a shorted capacitor of polar (Pca21) Hf0.5Zr0.5O2 (001) between O-ended RuO2(100) electrodes, 8 cation planes thick, ordered alloy, rutile RuO2 strained to fit the film, abrupt single-domain model, polarization counted from cubic fluorite, with 1/2 O removed for each outermost cation at its top interface, polarized away from the top interface, at the interface that the polarization points away from by r²SCAN+rVV10 (remark: not checked against measurements; the film reconstructed here) => areal density of Hf(film)–O(electrode) contacts 5.0 per nm², minimum d(Hf–O) across the interface (film Hf, electrode O) 2.08 angstrom, ⟨d⟩ of Hf(film)–O(electrode) contacts 2.11 angstrom, areal density of Zr(film)–Ru(electrode) contacts 7.6 per nm², minimum d(Zr–Ru) across the interface (film Zr, electrode Ru) 2.89 angstrom, ⟨d⟩ of Zr(film)–Ru(electrode) contacts 3.37 angstrom
IrO2/o-Hf0.5Zr0.5O2/IrO2 stack in short circuit ((001)-oriented Pca2_1 film, O-terminated (100) electrodes), 8 cation planes thick, ordered alloy, rutile IrO2 strained to fit the film, abrupt single-domain model, polarization counted from cubic fluorite, with 1/2 N added for each outermost cation at its top interface, polarized toward the top interface, at the interface that the polarization points away from by r²SCAN+rVV10 (remark: not checked against measurements; the film reconstructed here) => areal density of Hf(film)–O(electrode) contacts 6.3 per nm², minimum d(Hf–O) across the interface (film Hf, electrode O) 2.18 angstrom, ⟨d⟩ of Hf(film)–O(electrode) contacts 2.43 angstrom, areal density of Zr(film)–Ir(electrode) contacts 7.6 per nm², minimum d(Zr–Ir) across the interface (film Zr, electrode Ir) 2.92 angstrom, ⟨d⟩ of Zr(film)–Ir(electrode) contacts 3.39 angstrom